Simulation summary

Task: estimate the LDA result for the (100) surface of ordered PbSe0.4Te0.6 (Immm) (4.4 Å thick) (remark: doubtful: the cells may differ in a second way, such as a distortion that only some of them made, so their differences needn't come from the stated change).
Answer: electron affinity χ 3.83 eV

Q: What does LAK give for a neutral vacant S site (site 4 of 5) in Pb3Cd3S5Se (P1) (24 atoms per supercell)?
A: The calculated largest gap near E_F is 1.000 eV and the calculated energy separation between the highest filled and lowest empty states is 1.000 eV.

Task: estimate the HSE06 result for CoPt4Ni3Si4 (Pm).
Answer: density of electronic states g(E) within roughly 0.4 eV on either side of the Fermi level 0.181 states/eV per atom

Q: What does HSE06 give for a neutral Rh vacancy (next to 10 Pt and 2 Rh) in Rh3Pt5 (I4/mmm) (32-atom cell)?
A: The density of electronic states g(E) within roughly 0.4 eV on either side of the Fermi level is 1.153 states/eV per atom.